Within rev-vdW-DF2, the band of the Si-O stretch of OH bonded to Si (mixed with the motion of the slab's own bonds; bend of OH bonded to Si; the higher in wavenumber of 2 such; 6 modes per cell) at the reacting site after the step Zr-O-H* + HfCl4 → Zr-O-HfCl3* + HCl (earlier: ZrCl4 binds at O-H and loses Cl as HCl, then H2O replaces the grafted group's Cl with OH, releasing HCl (three times)) on (101)-oriented alpha-cristobalite SiO2 with 4.9 Q3 Si-OH surface sites per nm² (cell covering 1.6 square nanometres) (remark: such values missed their lab check in r2SCAN+rVV10; the product may have lower forms) is found to have an ω_harm (intensity-weighted mean) of 950 cm^-1.